According to DFT-PBEsol, a neutral Co vacancy in Cr2CoNiSb2 in R3m (24-atom cell) has a density of states within about 0.4 eV of the Fermi level of 0.813 states/eV per atom, a spin polarisation near the Fermi level of 82.77 %, a net spin moment of the cell of 21.02 μB and a largest spin moment on one atom of 3.024 μB.

According to DFT-PBEsol, Se substituting for S (5-fold site) in covellite CuS in P63/mmc (1 in 18) has a density of states within about 0.4 eV of the Fermi level of 0.307 states/eV per atom.

At the r2SCAN+D3(BJ) level, a Bi_Te center (site 3 of 5) in W2Mo2Se3Te5 in Pm, No. 6 (substituted fraction x = 1/10) shows a density of states within about 0.4 eV of the Fermi level of 0.333 states/eV per atom.

According to DFT-r2SCAN, a neutral V_Si center (site 2 of 4) in TiTaSi4 in Amm2, No. 38 (30 atoms/cell) has a density of states within about 0.4 eV of the Fermi level of 0.306 states/eV per atom.